{"formula": "BaCu2BP", "sg": "I4mm", "xc": "hybrid DFT (HSE06)", "density of states within about 0.2 eV of the Fermi level [states/eV per atom]": 0.323}